{"formula": "monoclinic Na2UO3 (010)", "sg": "C2/m", "case": "5.1 Å slab", "xc": "optB86b-vdW+U+SOC", "electron affinity χ [eV]": 2.69}
{"formula": "monoclinic Y4N2S2Se (010)", "sg": "C2/m", "case": "3.8 Å slab", "xc": "HISS", "electron affinity χ [eV]": 2.95}
{"formula": "orthorhombic InSbSe3 (100)", "sg": "Pnma", "case": "10.1 Å slab", "xc": "HISS", "electron affinity χ [eV]": 4.70}
{"formula": "orthorhombic CaRuGa2 (100)", "sg": "Pnma", "case": "7.3 Å slab", "xc": "HSE06", "remark": "doubtful", "electron affinity χ [eV]": 4.06}
{"formula": "Sn2PtS4Se2", "case": "neutral missing sulfur atom (site 2 of 4) in a sheet, supercell of 27 atoms", "xc": "r2SCAN+SOC", "remark": "doubtful", "electron affinity χ [eV]": 4.81}
{"formula": "orthorhombic K3NbSe2Te2 (110)", "sg": "Fmm2", "case": "16.2 Å slab", "xc": "r2SCAN", "electron affinity χ [eV]": 3.72}
{"formula": "orthorhombic IrAsTe (010)", "sg": "Pca21", "case": "18.5 Å slab", "xc": "r2SCAN", "electron affinity χ [eV]": 4.40}
{"formula": "trigonal SrNiTeO6 (11-20)", "sg": "P312", "case": "10.0 Å slab", "xc": "PBEsol", "remark": "doubtful: the cells may be in different spin or electronic states, so their differences needn't come from the stated change", "electron affinity χ [eV]": 5.91}